Calculated properties

beta-Ga2O3, Fe–Zr complex (FeGa–ZrGa), S = 5/2 center of charge +1 and roughly C1 symmetry, on one Ga site coordinated by 6 O at 2.00 Å on average and another by 6 O at 2.00 Å on average | DFT-HSE06 | total spin population on the Fe atoms 4.30 electrons | total spin population on the Ga atoms 0.03 electrons | total spin population on the O atoms 0.66 electrons | total spin population on the Zr atoms 0.00 electrons